First-principles data

Crystal & Functional & Remark & Migration barrier of the interstitial N (along [3-1-20]) [eV] & Migration barrier of the interstitial N (along [-15-40]) [eV] \\
\hline
N diffusion along the Σ7 (0001) twist grain boundary in hcp Ru & RPBE & the same calculation in r2SCAN missed its lab check & 1.49 & 1.49 \\